compound & system & functional & remark & result \\
\hline
gas-phase reaction CrO2(OEt)2 → CrO2(OEt) + OEt & - & a collision-limit estimate on r2SCAN-D4//PBE0-D3(BJ) & not checked against measurements & log10 of an upper bound on the high-pressure rate constant in s⁻¹ (200 °C) -14.8; log10 of an upper bound on the high-pressure rate constant in s⁻¹ (300 °C) -8.6; log10 of an upper bound on the high-pressure rate constant in s⁻¹ (400 °C) -4.2 \\
gas-phase reaction Co(acac)(cod) → Co(acac) + cod & acac: acetylacetonato, cod: 1,5-cyclooctadiene & a collision-limit estimate on ωB97M-V//PBE0-D3(BJ) & not checked against measurements; the functionals disagree widely; a ground state's spin is unsure & log10 of an upper bound on the high-pressure rate constant in s⁻¹ (200 °C) -1.8; log10 of an upper bound on the high-pressure rate constant in s⁻¹ (300 °C) 1.9; log10 of an upper bound on the high-pressure rate constant in s⁻¹ (400 °C) 4.5 \\
gas-phase reaction Ti(C5Me5)F3 → Ti(C5Me5)F2 + F & - & a collision-limit estimate on ωB97M(2)//PBE0-D3(BJ) & not checked against measurements & log10 of an upper bound on the high-pressure rate constant in s⁻¹ (200 °C) -42.2; log10 of an upper bound on the high-pressure rate constant in s⁻¹ (300 °C) -31.8; log10 of an upper bound on the high-pressure rate constant in s⁻¹ (400 °C) -24.5 \\
gas-phase reaction [B(OH)3]2 → 2 B(OH)3 & - & a collision-limit estimate on r2SCAN-D4//PBE0-D3(BJ) & not checked against measurements; the dimer is a loose pair & log10 of an upper bound on the high-pressure rate constant in s⁻¹ (200 °C) 12.7 \\
the gas-phase reaction SeH(hmds) → SeH + hmds & hmds: bis(trimethylsilyl)amido & a collision-limit estimate on r2SCAN-D4//PBE0-D3(BJ) & not checked against measurements & log10 of an upper bound on the high-pressure rate constant in s⁻¹ (200 °C) -6.8; log10 of an upper bound on the high-pressure rate constant in s⁻¹ (300 °C) -2.4; log10 of an upper bound on the high-pressure rate constant in s⁻¹ (400 °C) 0.7 \\
the gas-phase reaction Rh(thd)(CO)2 → Rh(thd)(CO) + CO & thd: 2,2,6,6-tetramethyl-3,5-heptanedionato & a collision-limit estimate on r2SCAN-D4//PBE0-D3(BJ) & not checked against measurements & log10 of an upper bound on the high-pressure rate constant in s⁻¹ (200 °C) -8.1; log10 of an upper bound on the high-pressure rate constant in s⁻¹ (300 °C) -3.5; log10 of an upper bound on the high-pressure rate constant in s⁻¹ (400 °C) -0.3 \\
gas-phase reaction Al(allyl)Cl2 → AlCl2 + allyl & - & a collision-limit estimate on CCSD(T)//PBE0-D3(BJ) & not checked against measurements; the program warned about an electronic state & log10 of an upper bound on the high-pressure rate constant in s⁻¹ (200 °C) -12.3; log10 of an upper bound on the high-pressure rate constant in s⁻¹ (300 °C) -6.9; log10 of an upper bound on the high-pressure rate constant in s⁻¹ (400 °C) -3.1 \\
the gas-phase reaction WO(NEt2)4 → WO(NEt2)3 + NEt2 & - & a collision-limit estimate on ωB97M(2)//PBE0-D3(BJ) & not checked against measurements & log10 of an upper bound on the high-pressure rate constant in s⁻¹ (200 °C) -5.3; log10 of an upper bound on the high-pressure rate constant in s⁻¹ (300 °C) -0.5; log10 of an upper bound on the high-pressure rate constant in s⁻¹ (400 °C) 2.9 \\
the gas-phase reaction Sr(dmamp)2 → Sr(dmamp) + dmamp & dmamp: 1-dimethylamino-2-methyl-2-propoxo & a collision-limit estimate on PBE0-D3(BJ) & not checked against measurements & log10 of an upper bound on the high-pressure rate constant in s⁻¹ (200 °C) -23.0; log10 of an upper bound on the high-pressure rate constant in s⁻¹ (300 °C) -15.3; log10 of an upper bound on the high-pressure rate constant in s⁻¹ (400 °C) -9.8 \\
the gas-phase reaction AlH2(OiPr) → AlH(OiPr) + H & - & a collision-limit estimate on ωB97M(2)//PBE0-D3(BJ) & not checked against measurements & log10 of an upper bound on the high-pressure rate constant in s⁻¹ (200 °C) -22.5; log10 of an upper bound on the high-pressure rate constant in s⁻¹ (300 °C) -15.7; log10 of an upper bound on the high-pressure rate constant in s⁻¹ (400 °C) -10.8 \\
gas-phase reaction InMe2I → InMeI + Me & - & a collision-limit estimate on ωB97M(2)//PBE0-D3(BJ) & not checked against measurements & log10 of an upper bound on the high-pressure rate constant in s⁻¹ (200 °C) -10.8; log10 of an upper bound on the high-pressure rate constant in s⁻¹ (300 °C) -5.7; log10 of an upper bound on the high-pressure rate constant in s⁻¹ (400 °C) -2.1 \\
the gas-phase reaction TiCl3(StBu) → TiCl3 + StBu & - & a collision-limit estimate on PBE0-D3(BJ) & not checked against measurements & log10 of an upper bound on the high-pressure rate constant in s⁻¹ (200 °C) -9.6; log10 of an upper bound on the high-pressure rate constant in s⁻¹ (300 °C) -4.6; log10 of an upper bound on the high-pressure rate constant in s⁻¹ (400 °C) -1.0 \\
gas-phase reaction PtMe2(cod) → PtMe(cod) + Me & cod: 1,5-cyclooctadiene & a collision-limit estimate on ωB97M(2)//PBE0-D3(BJ) & not checked against measurements & log10 of an upper bound on the high-pressure rate constant in s⁻¹ (200 °C) -14.8; log10 of an upper bound on the high-pressure rate constant in s⁻¹ (300 °C) -8.9; log10 of an upper bound on the high-pressure rate constant in s⁻¹ (400 °C) -4.7 \\
gas-phase reaction BH2F → BHF + H & - & a collision-limit estimate on ωB97M-V//PBE0-D3(BJ) & not checked against measurements & log10 of an upper bound on the high-pressure rate constant in s⁻¹ (200 °C) -31.8; log10 of an upper bound on the high-pressure rate constant in s⁻¹ (300 °C) -23.2; log10 of an upper bound on the high-pressure rate constant in s⁻¹ (400 °C) -17.2 \\
the gas-phase reaction NiCl2(cod) → NiCl2 + cod & cod: 1,5-cyclooctadiene & a collision-limit estimate on ωB97M-V//PBE0-D3(BJ) & not checked against measurements; unsure, as CCSD(T) disagrees; a ground state's spin is unsure & log10 of an upper bound on the high-pressure rate constant in s⁻¹ (200 °C) 5.2; log10 of an upper bound on the high-pressure rate constant in s⁻¹ (300 °C) 7.5; log10 of an upper bound on the high-pressure rate constant in s⁻¹ (400 °C) 9.1 \\
gas-phase reaction SnH3(OtBu) → SnH2(OtBu) + H & - & a collision-limit estimate on ωB97M-V//PBE0-D3(BJ) & not checked against measurements & log10 of an upper bound on the high-pressure rate constant in s⁻¹ (200 °C) -17.3; log10 of an upper bound on the high-pressure rate constant in s⁻¹ (300 °C) -11.4; log10 of an upper bound on the high-pressure rate constant in s⁻¹ (400 °C) -7.2 \\
gas-phase reaction GeMe2(NH2)2 → GeMe(NH2)2 + Me & - & a collision-limit estimate on ωB97M-V//PBE0-D3(BJ) & not checked against measurements & log10 of an upper bound on the high-pressure rate constant in s⁻¹ (200 °C) -16.9; log10 of an upper bound on the high-pressure rate constant in s⁻¹ (300 °C) -10.6; log10 of an upper bound on the high-pressure rate constant in s⁻¹ (400 °C) -6.2 \\
the gas-phase reaction GaCpCl2 → GaCl2 + Cp & - & a collision-limit estimate on ωB97M-V//PBE0-D3(BJ) & not checked against measurements & log10 of an upper bound on the high-pressure rate constant in s⁻¹ (200 °C) -8.2; log10 of an upper bound on the high-pressure rate constant in s⁻¹ (300 °C) -3.4; log10 of an upper bound on the high-pressure rate constant in s⁻¹ (400 °C) 0.0 \\
gas-phase reaction YCp2(SiH3) → YCp2 + SiH3 & - & a collision-limit estimate on r2SCAN-D4//PBE0-D3(BJ) & not checked against measurements & log10 of an upper bound on the high-pressure rate constant in s⁻¹ (200 °C) -11.0; log10 of an upper bound on the high-pressure rate constant in s⁻¹ (300 °C) -6.0; log10 of an upper bound on the high-pressure rate constant in s⁻¹ (400 °C) -2.5 \\
gas-phase reaction SnF4(OH2) → SnF4 + H2O & - & a collision-limit estimate on ωB97M-V//PBE0-D3(BJ) & not checked against measurements & log10 of an upper bound on the high-pressure rate constant in s⁻¹ (200 °C) 8.7; log10 of an upper bound on the high-pressure rate constant in s⁻¹ (300 °C) 10.0; log10 of an upper bound on the high-pressure rate constant in s⁻¹ (400 °C) 10.9 \\
gas-phase reaction TiCl3(NCO) → TiCl3 + NCO & - & a collision-limit estimate on ωB97M-V//PBE0-D3(BJ) & not checked against measurements; unsure, as CCSD(T) disagrees & log10 of an upper bound on the high-pressure rate constant in s⁻¹ (200 °C) -21.3; log10 of an upper bound on the high-pressure rate constant in s⁻¹ (300 °C) -14.4; log10 of an upper bound on the high-pressure rate constant in s⁻¹ (400 °C) -9.5 \\
gas-phase reaction Ir(thd)(C2H4)2 → Ir(C2H4)2 + thd & thd: 2,2,6,6-tetramethyl-3,5-heptanedionato & a collision-limit estimate on ωB97M-V//PBE0-D3(BJ) & not checked against measurements & log10 of an upper bound on the high-pressure rate constant in s⁻¹ (200 °C) -18.6; log10 of an upper bound on the high-pressure rate constant in s⁻¹ (300 °C) -11.4; log10 of an upper bound on the high-pressure rate constant in s⁻¹ (400 °C) -6.4 \\
the gas-phase reaction Cu(hfac)(PMe3) → Cu(hfac) + PMe3 & hfac: hexafluoroacetylacetonato & a collision-limit estimate on r2SCAN-D4//PBE0-D3(BJ) & not checked against measurements & log10 of an upper bound on the high-pressure rate constant in s⁻¹ (200 °C) -6.6; log10 of an upper bound on the high-pressure rate constant in s⁻¹ (300 °C) -2.3; log10 of an upper bound on the high-pressure rate constant in s⁻¹ (400 °C) 0.7 \\
gas-phase reaction PtCl2(tmeda) → PtCl(tmeda) + Cl & tmeda: tetramethylethylenediamine & a collision-limit estimate on ωB97M(2)//PBE0-D3(BJ) & not checked against measurements & log10 of an upper bound on the high-pressure rate constant in s⁻¹ (200 °C) -26.2; log10 of an upper bound on the high-pressure rate constant in s⁻¹ (300 °C) -18.5; log10 of an upper bound on the high-pressure rate constant in s⁻¹ (400 °C) -13.1 \\
gas-phase reaction Ru(PhEt)(dmbd) → Ru(dmbd) + PhEt & PhEt: ethylbenzene, dmbd: 2,3-dimethylbutadiene & a collision-limit estimate on CCSD(T)//PBE0-D3(BJ) & not checked against measurements & log10 of an upper bound on the high-pressure rate constant in s⁻¹ (200 °C) -16.7; log10 of an upper bound on the high-pressure rate constant in s⁻¹ (300 °C) -10.2; log10 of an upper bound on the high-pressure rate constant in s⁻¹ (400 °C) -5.7 \\
the gas-phase reaction LaCl2Br → LaCl2 + Br & - & a collision-limit estimate on ωB97M(2)//PBE0-D3(BJ) & not checked against measurements & log10 of an upper bound on the high-pressure rate constant in s⁻¹ (200 °C) -33.8; log10 of an upper bound on the high-pressure rate constant in s⁻¹ (300 °C) -25.0; log10 of an upper bound on the high-pressure rate constant in s⁻¹ (400 °C) -18.9 \\
gas-phase reaction CH3I → CH3 + I & - & a collision-limit estimate on CCSD(T)//PBE0-D3(BJ) & not checked against measurements & log10 of an upper bound on the high-pressure rate constant in s⁻¹ (200 °C) -9.1; log10 of an upper bound on the high-pressure rate constant in s⁻¹ (300 °C) -4.6; log10 of an upper bound on the high-pressure rate constant in s⁻¹ (400 °C) -1.5 \\
gas-phase reaction AlF3(PH3) → AlF3 + PH3 & - & a collision-limit estimate on ωB97M(2)//PBE0-D3(BJ) & not checked against measurements & log10 of an upper bound on the high-pressure rate constant in s⁻¹ (200 °C) 8.0; log10 of an upper bound on the high-pressure rate constant in s⁻¹ (300 °C) 9.5; log10 of an upper bound on the high-pressure rate constant in s⁻¹ (400 °C) 10.6 \\
gas-phase reaction B(SiCl3)Cl2 → BCl2 + SiCl3 & - & a collision-limit estimate on ωB97M(2)//PBE0-D3(BJ) & not checked against measurements & log10 of an upper bound on the high-pressure rate constant in s⁻¹ (200 °C) -22.1; log10 of an upper bound on the high-pressure rate constant in s⁻¹ (300 °C) -15.0; log10 of an upper bound on the high-pressure rate constant in s⁻¹ (400 °C) -10.0 \\
gas-phase reaction SnMe3(NHEt) → SnMe3 + NHEt & - & a collision-limit estimate on ωB97M(2)//PBE0-D3(BJ) & not checked against measurements & log10 of an upper bound on the high-pressure rate constant in s⁻¹ (200 °C) -14.1; log10 of an upper bound on the high-pressure rate constant in s⁻¹ (300 °C) -8.4; log10 of an upper bound on the high-pressure rate constant in s⁻¹ (400 °C) -4.3 \\
the gas-phase reaction [La(vinyl)3]2 → 2 La(vinyl)3 & - & a collision-limit estimate on PBE0-D3(BJ) & not checked against measurements & log10 of an upper bound on the high-pressure rate constant in s⁻¹ (200 °C) -0.3; log10 of an upper bound on the high-pressure rate constant in s⁻¹ (300 °C) 3.2; log10 of an upper bound on the high-pressure rate constant in s⁻¹ (400 °C) 5.6 \\
gas-phase reaction Ti(iBu)(NMe2)3 → Ti(NMe2)3 + iBu & - & a collision-limit estimate on ωB97M(2)//PBE0-D3(BJ) & not checked against measurements & log10 of an upper bound on the high-pressure rate constant in s⁻¹ (200 °C) -9.4; log10 of an upper bound on the high-pressure rate constant in s⁻¹ (300 °C) -4.2; log10 of an upper bound on the high-pressure rate constant in s⁻¹ (400 °C) -0.5 \\